r²SCAN+rVV10 predicts that Cr₃Mo₄ in I4/mmm has a theoretical band-gap energy of 0.0 eV.

PET-OMat-S (machine-learned potential) predicts that Co₃Fe₁₃ in P4/mmm has a B0 of 156 GPa.

MACE-MPA-0 (machine-learned potential) predicts that MgO₆Zn₅ in C2/m has a lowest ω_opt(Γ) (< 0 if imaginary) of 115.5 1/cm.

r²SCAN gives CrFe₄Pt₁₈V in I4/mmm (remark: not the ground state) a magnetization M of 1.0 μB per atom.